Cs2SnCl6 (P-3m1); GGA-PBE; net magnetization 0.00 μ_B/atom
FeHf2Si2 (#12); GGA-PBEsol; mass per unit volume 10.22 g/cm³; density of states at the Fermi energy 0.46 per eV per atom
FeAgS2 (#122); spin-polarised G₀W₀@HSE06 (with PBE+U's spin-orbit coupling added); CBM spin splitting (G0W0+SOC, HSE06 starting point) 0.00 eV; fundamental gap from one-shot GW on top of HSE06 including spin–orbit effects 1.98 eV; offset of the lowest unoccupied d level above the conduction band edge from HSE06-based G₀W₀ including spin-orbit coupling 0.00 eV
Sn3ZnZr5 (#193); GGA-PBE; formation energy from the elements -0.59 eV atom⁻¹